First-principles data

InGe2NbO8 (space group I-4m2) | r2SCAN + spin-orbit coupling | valence-band spin splitting 0.00 meV | conduction band spin-splitting energy 0.00 meV | spin-splitting strength α in the conduction band 0.09 eV Å
Ti2VZn (space group P4/mmm) | DFT-r2SCAN | magnetic moment 0.00 μB/atom